Simulation summary

Calculations on a neutral missing In atom (next to 2 Zn) in Sr$_2$ZnIn$_2$ (C2/m, no. 12) (30-atom host supercell) with r2SCAN yield a largest atomic shift in the host crystal of 0.258 Å.
Calculations on a neutral Mo interstitial in Ca$_6$MoO$_8$ (Fm$\bar{3}$m, no. 225) (30-atom host supercell) with PBEsol yield a largest atomic shift in the host crystal of 3.218 Å.
Calculations on a neutral missing O atom (site 3 of 3) in LaInO$_3$ (P2$_1$/m, no. 11) (30-atom host supercell) with r2SCAN yield a largest atomic shift in the host crystal of 0.645 Å.
Calculations on neutral C in an interstitial position in Zr$_3$B$_4$ (Immm, no. 71) (35-atom host supercell) with r2SCAN yield a largest atomic shift in the host crystal of 0.312 Å.
Calculations on a neutral O interstitial in Fe$_2$ZrO$_5$ (Cmcm, no. 63) (48-atom host supercell) with r2SCAN yield a largest atomic shift in the host crystal of 0.733 Å.
With r2SCAN, we obtain for neutral H in an interstitial position in Cs$_2$KZrOF$_5$ (I4mm, no. 107) (30-atom host supercell) a largest atomic shift in the host crystal of 0.516 Å.
With r2SCAN, we obtain for neutral F in an interstitial position in Hf$_2$ZrTiO$_8$ (P$\bar{4}$2m, no. 111) (24-atom host supercell) a largest atomic shift in the host crystal of 0.226 Å.
With r2SCAN, we obtain for a neutral Cu interstitial in K2AcBiSe4 (P2/m) (32-atom cell) a largest atomic shift in the host crystal of 0.257 Å.
Calculations on neutral Li in an interstitial position in PbCd$_5$S$_3$Se$_3$ (Cm, no. 8) (36-atom host supercell) with r2SCAN yield a largest atomic shift in the host crystal of 0.552 Å.
Calculations on neutral Cu in an interstitial position in BaRuPtO$_6$ (P312, no. 149) (27-atom host supercell) with r2SCAN yield a largest atomic shift in the host crystal of 0.314 Å.
With r2SCAN, we obtain for a neutral In interstitial in La$_{12}$Y$_3$In (P4/mmm, no. 123) (32-atom host supercell) a largest atomic shift in the host crystal of 1.326 Å.
Calculations on a neutral S interstitial in Cd4ZnSSe4 (R3m) (30-atom cell) with r2SCAN yield a largest atomic shift in the host crystal of 1.440 Å.
With HSE06, we obtain for a neutral F interstitial in alpha-cristobalite BeF$_2$ (P4$_1$2$_1$2, no. 92) (48-atom host supercell) a largest atomic shift in the host crystal of 0.841 Å.
With r2SCAN, we obtain for a neutral He interstitial in Ti5TaN6 (C2/m) (36-atom cell) a largest atomic shift in the host crystal of 0.190 Å.
With PBEsol, we obtain for a neutral Cu interstitial in In3As2Sb (P-3m1) (24-atom cell) a largest atomic shift in the host crystal of 0.191 Å.
Calculations on a neutral Os interstitial in RuOsTe$_4$ (P2/m, no. 10) (24-atom host supercell) with r2SCAN yield a largest atomic shift in the host crystal of 2.537 Å.
Calculations on a neutral Yb interstitial in half-Heusler YbPtSb (24-atom host supercell) with r2SCAN yield a largest atomic shift in the host crystal of 0.159 Å.
Calculations on neutral H in an interstitial position in ZnAs$_2$ (I4$_1$22, no. 98) (24-atom host supercell) with r2SCAN yield a largest atomic shift in the host crystal of 0.451 Å.
With r2SCAN, we obtain for neutral antisite Rh on the Ta sublattice in TaRh$_2$Ga (P4/mmm, no. 123) (32-atom host supercell) a largest atomic shift in the host crystal of 0.168 Å.
With r2SCAN, we obtain for a neutral Li interstitial in RbMgBO3 (P213) (24-atom cell) a largest atomic shift in the host crystal of 0.357 Å.
Calculations on a neutral Cu interstitial in CuZnCr4S8 (I-4m2) (28-atom cell) with r2SCAN yield a largest atomic shift in the host crystal of 0.235 Å.
With PBEsol, we obtain for a neutral S interstitial in Pb6SSe4Te (P1) (36-atom cell) a largest atomic shift in the host crystal of 0.896 Å.
With HSE06, we obtain for a neutral Tl interstitial in YTlGeBr$_6$ (P312, no. 149) (27-atom host supercell) a largest atomic shift in the host crystal of 0.321 Å.
Calculations on a neutral Ga interstitial in Ga$_3$AlAs$_4$ (P2$_1$, no. 4) (64-atom host supercell) with r2SCAN yield a largest atomic shift in the host crystal of 1.344 Å.
With r2SCAN, we obtain for a neutral As interstitial in Ga$_2$Al$_5$As$_7$ (Cm, no. 8) (42-atom host supercell) a largest atomic shift in the host crystal of 0.921 Å.
With r2SCAN, we obtain for neutral F in an interstitial position in Mg$_5$Zn$_3$O$_8$ (F222, no. 22) (32-atom host supercell) a largest atomic shift in the host crystal of 0.911 Å.
With r2SCAN, we obtain for neutral O in an interstitial position in VNi$_2$Zn (P4/mmm, no. 123) (32-atom host supercell) a largest atomic shift in the host crystal of 0.245 Å.
Calculations on a neutral Si interstitial in Si$_5$C (P2/m, no. 10) (24-atom host supercell) with r2SCAN yield a largest atomic shift in the host crystal of 1.185 Å.
With r2SCAN, we obtain for a neutral Ga vacancy (site 3 of 5) in Ga5AlN4As2 (Cm) (36-atom cell) a largest atomic shift in the host crystal of 0.516 Å.
With r2SCAN, we obtain for neutral O in an interstitial position in TiNbWN$_3$ (P$\bar{6}$, no. 174) (36-atom host supercell) a largest atomic shift in the host crystal of 0.681 Å.
Calculations on neutral Li in an interstitial position in half-Heusler ErAuSn (F$\bar{4}$3m, no. 216) (24-atom host supercell) with PBEsol yield a largest atomic shift in the host crystal of 0.086 Å.
With r2SCAN, we obtain for a neutral Mg interstitial in Mg$_{14}$GaSn (Amm2, no. 38) (32-atom host supercell) a largest atomic shift in the host crystal of 2.034 Å.